Simulation summary

Fe2Co3Al in Cmmm, #65 was studied in phonons alone in PBEsol, with the spins held in order, at 300 K, where its phonon-limited resistivity at 300 K equals 5.48 μΩ cm and its phonon-limited mean free path of electrons at 300 K equals 26.9 nm.
Mn2CoAl3 in P4/mmm, #123 was studied in phonons alone in PBEsol, with the spins held in order, at 300 K (remark: relaxed again to a c axis 7% shorter than its try's), where its phonon-limited resistivity at 300 K equals 20.00 μΩ cm and its phonon-limited mean free path of electrons at 300 K equals 10.5 nm.
WMn3B4 in Pm, #6 was studied in phonons alone in PBEsol, with the spins held in order, at 300 K, where its phonon-limited resistivity at 300 K equals 31.73 μΩ cm and its phonon-limited mean free path of electrons at 300 K equals 4.1 nm.
Within the Boltzmann equation for a metal (on r2SCAN's electron-phonon coupling, with PBEsol's spin-orbit correction), Li2AuSn in F-43m, #216 (spin-orbit: if heavy) is found to have a phonon-limited resistivity at 300 K of 11.27 μΩ cm, a phonon-limited resistivity at 300 K along the best direction in r2SCAN, with any correction for spin-orbit coupling of 11.27 μΩ cm, a ratio of the highest to the lowest resistivity by direction in r2SCAN, with any correction for spin-orbit coupling of 1.00, a mean free path of electrons at 300 K in r2SCAN, with any correction for spin-orbit coupling of 11.5 nm, a Drude lifetime of the electrons at 300 K in r2SCAN, with any correction for spin-orbit coupling of 10.2 fs and a resistivity at 300 K of a square wire 8 nm wide in r2SCAN, with any correction for spin-orbit coupling of 25.4 μΩ cm.
Within phonons alone in r2SCAN, at 300 K, Ti3MoC4 in R-3m, #166 (spin-orbit: if heavy) is found to have a phonon-limited resistivity at 300 K of 50.29 μΩ cm and a mean free path of electrons at 300 K in r2SCAN, with any correction for spin-orbit coupling of 12.7 nm.
Within phonons alone in r2SCAN, at 300 K, YCF in C2/m, #12 (spin-orbit: if heavy) is found to have a phonon-limited resistivity at 300 K of 28.90 μΩ cm and a mean free path of electrons at 300 K in r2SCAN, with any correction for spin-orbit coupling of 7.2 nm.
Within phonons alone in r2SCAN, at 300 K, Mo5SiP4 in P-6m2, #187 (spin-orbit: if heavy) is found to have a phonon-limited resistivity at 300 K of 15.89 μΩ cm and a mean free path of electrons at 300 K in r2SCAN, with any correction for spin-orbit coupling of 7.8 nm.
Within the Boltzmann equation for a metal (on r2SCAN's electron-phonon coupling, with PBEsol's spin-orbit correction), Li2CuSn in F-43m (spin-orbit: if heavy) is found to have a phonon-limited resistivity at 300 K of 7.69 μΩ cm, a phonon-limited resistivity at 300 K along the best direction in r2SCAN, with any correction for spin-orbit coupling of 7.69 μΩ cm, a ratio of the highest to the lowest resistivity by direction in r2SCAN, with any correction for spin-orbit coupling of 1.00, a mean free path of electrons at 300 K in r2SCAN, with any correction for spin-orbit coupling of 15.4 nm, a Drude lifetime of the electrons at 300 K in r2SCAN, with any correction for spin-orbit coupling of 14.1 fs and a resistivity at 300 K of a square wire 8 nm wide in r2SCAN, with any correction for spin-orbit coupling of 20.6 μΩ cm.
Within phonons alone in PBEsol, with the spins held in order, at 300 K, YMnCo4 in I-4m2, #119 (remark: relaxed again into space group F-43m) is found to have a phonon-limited resistivity at 300 K of 20.85 μΩ cm and a phonon-limited mean free path of electrons at 300 K of 17.5 nm.
Ni2SbAs in P-6m2, #187 (spin-orbit: if heavy) was studied in the Boltzmann equation for a metal (on r2SCAN's electron-phonon coupling, with PBEsol's spin-orbit correction), where its phonon-limited resistivity at 300 K equals 13.58 μΩ cm, its phonon-limited resistivity at 300 K along the best direction in r2SCAN, with any correction for spin-orbit coupling equals 11.91 μΩ cm, its ratio of the highest to the lowest resistivity by direction in r2SCAN, with any correction for spin-orbit coupling equals 1.59, its mean free path of electrons at 300 K in r2SCAN, with any correction for spin-orbit coupling equals 8.2 nm, its Drude lifetime of the electrons at 300 K in r2SCAN, with any correction for spin-orbit coupling equals 10.3 fs and its resistivity at 300 K of a square wire 8 nm wide in r2SCAN, with any correction for spin-orbit coupling equals 23.6 μΩ cm.
CaPtSi in P213, #198 (spin-orbit: if heavy) was studied in the Boltzmann equation for a metal (on r2SCAN's electron-phonon coupling, with PBEsol's spin-orbit correction), where its phonon-limited resistivity at 300 K equals 29.63 μΩ cm, its phonon-limited resistivity at 300 K along the best direction in r2SCAN, with any correction for spin-orbit coupling equals 29.63 μΩ cm, its ratio of the highest to the lowest resistivity by direction in r2SCAN, with any correction for spin-orbit coupling equals 1.00, its mean free path of electrons at 300 K equals 13.2 nm, its Drude lifetime of the electrons at 300 K in r2SCAN, with any correction for spin-orbit coupling equals 22.1 fs and its resistivity at 300 K of a square wire 8 nm wide in r2SCAN, with any correction for spin-orbit coupling equals 59.4 μΩ cm.
Within the Boltzmann equation for a metal (on r2SCAN's electron-phonon coupling, with PBEsol's spin-orbit correction), L12 HfAl3 (spin-orbit: if heavy) is found to have a phonon-limited resistivity at 300 K of 8.74 μΩ cm, a phonon-limited resistivity at 300 K along the best direction in r2SCAN, with any correction for spin-orbit coupling of 8.74 μΩ cm, a ratio of the highest to the lowest resistivity by direction in r2SCAN, with any correction for spin-orbit coupling of 1.00, a mean free path of electrons at 300 K in r2SCAN, with any correction for spin-orbit coupling of 10.9 nm, a Drude lifetime of the electrons at 300 K in r2SCAN, with any correction for spin-orbit coupling of 10.9 fs and a resistivity at 300 K of a square wire 8 nm wide in r2SCAN, with any correction for spin-orbit coupling of 20.3 μΩ cm. In experiments on HfAl3 (I4/mmm), the resistivity is 16.8 μΩ cm (293 K).
Sc2TiB4O in R-3m, #166 (spin-orbit: if heavy) was studied in phonons alone in r2SCAN, at 300 K, where its phonon-limited resistivity at 300 K equals 18.21 μΩ cm and its mean free path of electrons at 300 K in r2SCAN, with any correction for spin-orbit coupling equals 12.5 nm.
Within phonons alone in r2SCAN, at 300 K, Sc2B2Se in P-6m2, #187 (spin-orbit: if heavy) is found to have a phonon-limited resistivity at 300 K of 19.34 μΩ cm and a mean free path of electrons at 300 K in r2SCAN, with any correction for spin-orbit coupling of 8.0 nm.
ScPd2Au in P4/mmm, #123 (spin-orbit: if heavy) was studied in the Boltzmann equation for a metal (on r2SCAN's electron-phonon coupling, with PBEsol's spin-orbit correction), where its phonon-limited resistivity at 300 K equals 15.67 μΩ cm, its phonon-limited resistivity at 300 K along the best direction in r2SCAN, with any correction for spin-orbit coupling equals 12.32 μΩ cm, its ratio of the highest to the lowest resistivity by direction in r2SCAN, with any correction for spin-orbit coupling equals 1.47, its mean free path of electrons at 300 K in r2SCAN, with any correction for spin-orbit coupling equals 40.8 nm, its Drude lifetime of the electrons at 300 K in r2SCAN, with any correction for spin-orbit coupling equals 43.1 fs and its resistivity at 300 K of a square wire 8 nm wide in r2SCAN, with any correction for spin-orbit coupling equals 31.6 μΩ cm.
τ-MnAl was studied in phonons alone in PBEsol, with the spins held in order, at 300 K (remark: relaxed again to a c axis 9% shorter than its try's), where its phonon-limited resistivity at 300 K equals 14.18 μΩ cm and its phonon-limited mean free path of electrons at 300 K equals 10.9 nm.
CuAl2-type Fe2B was studied in phonons alone in PBEsol, with the spins held in order, at 300 K, where its phonon-limited resistivity at 300 K equals 16.53 μΩ cm and its phonon-limited mean free path of electrons at 300 K equals 6.5 nm. Measurements on it find a resistivity of 38 μΩ cm (293 K).
Ti2B2N in R-3m, #166 (spin-orbit: if heavy) was studied in phonons alone in r2SCAN, at 300 K, where its phonon-limited resistivity at 300 K equals 17.07 μΩ cm and its mean free path of electrons at 300 K in r2SCAN, with any correction for spin-orbit coupling equals 6.0 nm.
Within phonons alone in PBEsol, with the spins held in order, at 300 K, Mn3Si in Pm-3m, #221 is found to have a phonon-limited resistivity at 300 K of 47.82 μΩ cm and a phonon-limited mean free path of electrons at 300 K of 2.3 nm. Experiment gives Mn3Si (Fm-3m) a resistivity of 160 μΩ cm (293 K).
Within phonons alone in r2SCAN, at 300 K, YBC5 in Amm2, #38 (spin-orbit: if heavy) is found to have a phonon-limited resistivity at 300 K of 25.66 μΩ cm and a mean free path of electrons at 300 K in r2SCAN, with any correction for spin-orbit coupling of 13.6 nm.
Within phonons alone in r2SCAN, at 300 K, Zr6BeB11 in P-62m, #189 (spin-orbit: if heavy) is found to have a phonon-limited resistivity at 300 K of 7.04 μΩ cm and a mean free path of electrons at 300 K in r2SCAN, with any correction for spin-orbit coupling of 33.3 nm.
SrGaC3 in P6/mmm, #191 (spin-orbit: if heavy) was studied in phonons alone in r2SCAN, at 300 K, where its phonon-limited resistivity at 300 K equals 14.24 μΩ cm and its mean free path of electrons at 300 K in r2SCAN, with any correction for spin-orbit coupling equals 18.4 nm.
Within phonons alone in r2SCAN, at 300 K, NiCu2Zn in P4/mmm (spin-orbit: if heavy) is found to have a phonon-limited resistivity at 300 K of 4.02 μΩ cm and a mean free path of electrons at 300 K in r2SCAN, with any correction for spin-orbit coupling of 29.3 nm.
Within phonons alone in PBEsol, with the spins held in order, at 300 K, Fe3Co4 in I4/mmm is found to have a phonon-limited resistivity at 300 K of 2.38 μΩ cm and a phonon-limited mean free path of electrons at 300 K of 63.2 nm.